transition-state theory on optB88-vdW//r²SCAN+rVV10 (no better than guessing on published processes) predicts that the initial uptake of bis(ethylcyclopentadienyl)ruthenium after the inhibitor 2,2,6,6-tetramethyl-3,5-heptanedione (enol) (100 Pa; a layer with a one-molecule gap in each cell wherever it stays) on adsorbate-free Ru(0001) against non-crystalline Si3N4 with 4.3 NH2 and 4.3 NH per square nanometre (precursor at 10 Pa) (remark: r2SCAN+rVV10 missed its lab check on sticking probabilities; first steps on ideal surfaces, not a film's selectivity; one patch of a glass that a learned potential made; the slab has a lower form; this approach missed its lab check on selectivity; uptake on Ru(0001) is rough; uptake on Si3N4 is rough) has a log10 of the ratio of the uptake rate on Ru(0001) to that on Si3N4 at 250 °C of 20.9 and a log10 of the ratio of the uptake rate on Ru(0001) to that on Si3N4 at 350 °C of 17.1.